| formula | space group | theory | remark | top zone-centre optical mode [1/cm] |
|---|---|---|---|---|
| Hf2Zr3Pb5O15 | R3m, No. 160 | MACE-MPA-0 (machine-learned potential) | without LO-TO splitting | 747 |